First-principles data

theta-CuAl2 (space group I4/mcm), (101) surface by r2SCAN meta-GGA -> surface energy 1.22 J m-2
SrCu (space group Pnma), (001) surface by r2SCAN meta-GGA -> surface energy 0.59 J m-2